Simulation summary

* TiVNi (#63): r²SCAN net magnetic moment μ 0.36 μB per atom
* Sr2Ag2C12Se3 (#143): r2SCAN+rVV10 heat of formation -0.46 eV per atom